DFT results

compound  symmetry  case  theory  remark  result
ZnInGaO4  R3m  Y on Zn's site, ordered model, charge +1, no free-carrier scattering, 1e20 defects/cm³  PBEsol (partly with r2SCAN force constants) + T-matrix and Boltzmann transport  the same calculation in r2SCAN missed its lab check on dopants that give free carriers; the real, disordered material conducts heat much less well  average phonon-defect scattering rate at 0.5 THz due to the mass difference only 0.00074 ns⁻¹; average phonon-defect scattering rate at 1 THz due to the mass difference only 0.013 ns⁻¹; average phonon-defect scattering rate at 1.5 THz due to the mass difference only 0.082 ns⁻¹; average phonon-defect scattering rate at 2 THz due to the mass difference only 0.46 ns⁻¹; average phonon-defect scattering rate at 3 THz due to the mass difference only 8.5 ns⁻¹; average phonon-defect scattering rate at 4 THz due to the mass difference only 15 ns⁻¹
vacancy-compensated Mg-doped Pca2₁ Hf0.5Zr0.5O2, Mg on 3.12% of cation sites and vacancies on 1.56% of O sites  -  (111) film at -3% biaxial strain, one quasi-random Zr16Hf15MgO63 cell, uniform polarization reversal with oxygen crossing the cation planes, through Pbcm  r²SCAN  not checked against measurements  switching barrier E_b 133.1 meV per formula unit; energy offset of the reversed-polarization state from the starting state, without dopant migration 2.1 meV per formula unit; spontaneous polarization P_s (half the switched charge along c) 67.5 μC/cm²
gaseous NS  -  name: nitrogen monosulfide  ωB97X-D3(BJ)  -  vibrational zero-point energy 0.082 eV; vibrational frequency (harmonic) 1321 1/cm
AlAs  F-43m  intrinsic stacking fault on (111), repeated every 46 Å  HSE06 on r2SCAN geometries  -  theoretical E_g without the fault 2.088 eV